Computed values

La₂PtAu₃Ge₄ (space group P4̄m2) by r2SCAN meta-GGA → interband ε2 (0.5 eV) 66, interband ε2 (0.75 eV) 39, interband ε2 (1 eV) 27, interband ε2 (1.25 eV) 18, interband ε2 (1.5 eV) 19, interband ε2 (2 eV) 19
SrMgAu₂Zn₂ (space group P3̄m1) by r2SCAN meta-GGA → mean Bader charge (Sr) 1.44 e, mean Bader charge (Mg) 1.59 e, mean Bader charge (Au) -1.50 e, mean Bader charge (Zn) -0.02 e
PHF₄ (space group P2₁/c) by r2SCAN+rVV10 → field gradient Vzz (P) -8.94 ×10²¹ V/m², field gradient's asymmetry (P) 0.37, field gradient Vzz (H) 1.72 ×10²¹ V/m², field gradient's asymmetry (H) 0.02, quadrupole coupling size (H) 0.119 MHz, highest NQR line (H) 0.090 MHz
FeBr₃ (space group P1) by r2SCAN+U+rVV10 → electron effective mass 8.30 m_e
KNa₂TlF₆ (space group R3) by r2SCAN meta-GGA → mean Bader basin volume (K) 19.5 Å³, mean Bader basin volume (Na) 8.3 Å³, mean Bader basin volume (Tl) 15.8 Å³, mean Bader basin volume (F) 17.4 Å³
HfV₃B₄ (space group Pmm2) by r2SCAN meta-GGA (remark: metallic, and in good metals electrons carry most of the heat) → bulk over shear modulus 1.22, longitudinal sound speed 8.22 km/s, transverse sound speed 5.14 km/s, mean sound speed 5.67 km/s, Debye temperature 784 K, minimum lattice thermal conductivity 2.2 W/(m K)
ZnScInS₄ (space group Imma) by HSE06 hybrid DFT → calculated band gap 2.38 eV
LaRu₂Sn₂ (space group I4/mmm) by r2SCAN meta-GGA → electrons per atom (filled shells, Sn 5s) 1.3, band centre from the Fermi level (filled shells, Sn 5s) -7.89 eV, electrons per atom (filled shells, Sn 5p) 2.7, band centre from the Fermi level (filled shells, Sn 5p) -2.90 eV